DFT results

When Hf on Al's site in Al (Fm-3m) is calculated with optB86b-vdW on r2SCAN geometries (remark: not checked against measurements), the E_sol(Hf) vs. bulk Hf is -0.82 eV.
When the short-circuited Ir/o-Hf₀.₅Zr₀.₅O₂/Ir heterostructure (polar Pca2_1 phase, all layers (111)-oriented) (6 cation planes thick, ordered alloy, fcc Ir strained to fit the film, abrupt single-domain model, polarization counted from cubic fluorite, with 1/2 H added for each outermost cation at its top interface, polarized toward the top interface) is calculated with RPBE on r2SCAN+rVV10 geometries (remark: not checked against measurements; includes any change in the interface's reconstruction), the energy change from the stoichiometric interface, relative to H₂ at 0 K, uncorrected is -0.15 eV per H added.